compound  case  theory  remark  result
α-cristobalite SiO2(101) with 4.9 single silanols per nm²  band of the torsion of OH bonded to Si (one mode per cell) at the reacting site after the step Hf-O-H* + AlMe3 → Hf-O-AlMe2* + CH4 (earlier: HfCl4 binds at O-H and loses Cl as HCl, then H2O replaces the grafted group's Cl with OH, releasing HCl (three times)), 1.6 nm² cell  DFT (PBEsol)  such values missed their lab check in r2SCAN+rVV10; the product may have lower forms  band position (harmonic approximation) 972 1/cm
hydroxyl-terminated bixbyite Y2O3(111) with 3.1 bridging OH groups per square nanometer  band of the bend of OH bonded to three Y (the lower in wavenumber of 2 such; one mode per cell) at the reacting site before the step O-H* + SiMe3(NMe2) → O-SiMe3* + HNMe2, computational cell 1.9 nm² in area  r2SCAN+rVV10  such values missed their lab check in r2SCAN+rVV10  band position (harmonic approximation) 495 1/cm; ν̃_harm with H replaced by ²H 359 1/cm
wurtzite beryllium oxide  H in an interstitial position paired with H in an interstitial position, charge 0, C3v symmetry, local vibrational mode: the highest of 3, mainly a stretch of H-H  HSE06 at r2SCAN's lattice  -  harmonic wavenumber ν̃ 4843 1/cm
hydroxylated m-HfO2(-111) (2.3 terminal OH and 2.3 μ-OH per nm²)  band of the torsion of OH bonded to Hf (mixed with the Hf-O stretch of OH bonded to Hf; one mode per cell) at the reacting site before the step O-H* + AlMe3 → O-AlMe2* + CH4, computational cell 1.3 nm² in area  r2SCAN+rVV10  such values missed their lab check in r2SCAN+rVV10  band position (harmonic approximation) 533 1/cm
β-Si3N4(10-10) with surface densities of 4.5 nm⁻² for NH2 and 4.5 nm⁻² for NH  gain peak (mostly the antisymmetric C-H stretch of CH3 bonded to Si) in the infrared difference spectrum (after less before, reacting groups only, field normal to the surface, 20 cm-1 line width) of the step N-H* + SiMe3(NMe2) → N-SiMe3* + HNMe2, computational cell 1.3 nm² in area  r2SCAN+rVV10  such values missed their lab check in r2SCAN+rVV10; the product may have lower forms  band position (harmonic approximation) 3086 1/cm
bare Ni(111)  band of the Ni-O stretch of O bonded to Mo and Ni (2 modes per cell) at the reacting site after the step MoO2Cl2 → MoO2Cl* + Cl*, 0.8 nm² cell  DFT (PBEsol)  such values missed their lab check in r2SCAN+rVV10; the product may have lower forms  ω_harm (intensity-weighted mean) 357 1/cm
GaN (gallium nitride)  substitutional Ca impurity at the Ga site paired with a substitutional F impurity at the N site, charge +1, Cs symmetry, local vibrational mode: the only one, mainly a stretch of Ca-F, in a phonon gap  HSE06 at r2SCAN's lattice  its lab check passed, but had no case like this  harmonic wavenumber ν̃ 407 1/cm
Ir(111), with a quarter layer of O in fcc hollows (2×2)  band of the Ru-O stretch of O bonded to two Ir and Ru (one mode per cell) at the reacting site after the step RuCp2 → Ru(C5H5)* + C5H5*, 1.0 nm² cell  r2SCAN+rVV10  such values missed their lab check in r2SCAN+rVV10; the product may have lower forms  band position (harmonic approximation) 508 1/cm; ν̃_harm with H replaced by ²H 500 1/cm
A-type lanthana  substitutional Si impurity at the La site paired with H in an interstitial position, charge -2, C1 symmetry, local vibrational mode: the highest of 5  PBEsol at r2SCAN's lattice  the structure may be metastable in r2SCAN  harmonic wavenumber ν̃ 1027 1/cm
clean Ru(0001) surface  band of the antisymmetric C-H stretch of CH3 bonded to O (2 modes per cell) at the reacting site before the step OMe* → H2C=O* + H* (earlier: OMe is adsorbed alone), computational cell 1.0 nm² in area  DFT (PBEsol)  such values missed their lab check in r2SCAN+rVV10  ω_harm (intensity-weighted mean) 3028 1/cm
clean Ag(111) surface  band of the rock of CH3 bonded to N (mixed with the antisymmetric N-C stretch of CH3 bonded to N; the 3rd highest in wavenumber of 3 such; one mode per cell) at the reacting site after the step SiMe3(NMe2) → SiMe3* + NMe2*, computational cell 1.2 nm² in area  r2SCAN+rVV10  such values missed their lab check in r2SCAN+rVV10; the product may have lower forms  band position (harmonic approximation) 1041 1/cm; ν̃_harm with H replaced by ²H 812 1/cm
hafnon (hafnium silicate)  Si antisite on the Hf site paired with a Si antisite on the Hf site, charge +2, C1 symmetry, local vibrational mode: the 2nd highest of 4 found about its light atoms, in a phonon gap  PBEsol at r2SCAN's lattice  its lab check passed, but had no case like this; further local modes may be missing  harmonic wavenumber ν̃ 711 1/cm